Computed values

r2SCAN+rVV10 gives La6CTe5 (space group #12) an interband ε_2 at 0.5 eV of 14, an interband ε_2 at 0.75 eV of 15, an interband ε_2 at 1 eV of 7.9, an interband ε_2 at 1.25 eV of 3.6, an interband ε_2 at 1.5 eV of 2.2 and an interband ε_2 at 2 eV of 3.6.
r2SCAN predicts that Pt2Te (space group P63/mmc) has an interband ε_2 at 0.5 eV of 42, an interband ε_2 at 0.75 eV of 39, an interband ε_2 at 1 eV of 41, an interband ε_2 at 1.25 eV of 39, an interband ε_2 at 1.5 eV of 26 and an interband ε_2 at 2 eV of 23.